First-principles data

- bare Cu(111), surface Cu atom (bonded to 9 Cu, and to Br of the adsorbate; level with the adsorbate-free surface's top heavy atom; one of 4 alike) beside intact adsorbed ZrBr4, coverage 1.14 per nm²: r2SCAN ΔSCF on r2SCAN+rVV10 geometries (remark: its lab check passed, but had no case like this) core-level Cu 2p3/2 binding energy (from the Fermi level, calibrated to one measured line) 932.63 eV, core-level Cu 2p3/2 binding-energy shift (relative to the substrate's own line) -0.17 eV, initial-state part of the Cu 2p3/2 shift (relative to the substrate's own line) -0.34 eV, final-state (screening) part of the Cu 2p3/2 shift (relative to the substrate's own line) 0.17 eV